Calculated properties

crystal & system & functional & remark & C_Q (e²qQ/h) of ⁷¹Ga [MHz] \\
\hline
low-density amorphous InGaZnO4 (5.24 g/cm³) & Ga atom (bonded to 4 O; 3.43 Å from the defect) at an O vacancy (charge +2; the missing O was bonded to 1 Ga and 2 Zn; nearest metals Zn at 2.1 Å, Zn at 3.1 Å, Zn at 3.3 Å, Zn at 3.4 Å and In at 3.4 Å) & HSE06 on r2SCAN geometries & such values missed their lab check; a learned potential made the glass; includes a lasting rearrangement of the glass & -8.4 \\